According to r²SCAN+rVV10, BaPb4S5 (space group Immm, no. 71) has an electrons per atom (filled shells, Ba 5p) of 6.0, a band centre from the valence band top (filled shells, Ba 5p) of -12.44 eV, an electrons per atom (filled shells, Pb 6s) of 1.9, a band centre from the valence band top (filled shells, Pb 6s) of -7.15 eV, an electrons per atom (filled shells, Pb 6p) of 1.5 and an electrons per atom (filled shells, S 3p) of 4.8. At the DFT-r2SCAN level, Y2Au3Zn4Ga (space group P-4m2, no. 115) shows an electrons per atom (filled shells, Ga 4s) of 1.4, a band centre from the Fermi level (filled shells, Ga 4s) of -6.58 eV, an electrons per atom (filled shells, Ga 4p) of 3.0 and a band centre from the Fermi level (filled shells, Ga 4p) of -3.22 eV. According to DFT-r2SCAN, La4Ag3O4S4 (space group I-42m, no. 121) has an electrons per atom (filled shells, Ag 4d) of 9.8, a band centre from the Fermi level (filled shells, Ag 4d) of -3.45 eV, an electrons per atom (filled shells, La 5d) of 1.3, a band centre from the Fermi level (filled shells, La 5d) of -2.86 eV, an electrons per atom (filled shells, La 4f) of 0.2 and a band centre from the Fermi level (filled shells, La 4f) of -1.93 eV. At the r²SCAN+rVV10 level, C14H10F6N2 (space group P-1, no. 2) shows an electrons per atom (filled shells, F 2p) of 5.0 and a band centre from the valence band top (filled shells, F 2p) of -6.87 eV.